Calculated properties

DFT (r2SCAN) run on Sn₈CuPd₁₆Hf₇ (space group Fm3̄m) finished: density = 11.81 g/cm³, ΔE vs. competing phases = 65 meV/atom, cohesive energy (E_coh) = 5.04 eV atom⁻¹, density of states at the Fermi level = 0.33 per eV per atom
DFT (PBEsol) run on IrLa₃Ge₂ (space group Pnma) finished: density = 8.15 g/cm³, ΔE vs. competing phases = -12 meV/atom, density of states at the Fermi level = 0.35 per eV per atom
DFT (r2SCAN) run on Y7Mg3Ge8 (space group P21) finished: density = 5.29 g/cm³, ΔE vs. competing phases = 13 meV/atom, cohesive energy (E_coh) = 4.45 eV atom⁻¹, density of states at the Fermi level = 0.46 per eV per atom
DFT (r2SCAN) run on TiHfSb (space group I4/mmm) finished: density = 9.57 g/cm³, ΔE vs. competing phases = 7 meV/atom, cohesive energy (E_coh) = 5.11 eV atom⁻¹, density of states at the Fermi level = 0.55 per eV per atom